First-principles data

Crystal & Symmetry & Theory & 900 K thermoelectric power (TEP) without doping [μV/K] \\
\hline
Ag2Al2Te3Se & #5 & r²SCAN with spin–orbit coupling & -609 \\